First-principles data

r²SCAN run on rhombohedral Li12Ca2La2Te3 (#166) finished: volume = 26 Å³ per atom
r²SCAN run on orthorhombic MgAl2Ti3O10 (#38) (remark: without LO-TO splitting) finished: highest zone-center phonon = 833 cm⁻¹